We ran GGA-PBEsol on RhIrBa2Sr2O8 in Amm2, #38 and found that its average distance from Ir to its 6 nearest neighbors is 1.996 angstrom.

We ran GGA-PBE on IrRhPt2O8 in Immm and found that its average distance from Ir to its 6 nearest neighbors is 1.990 angstrom.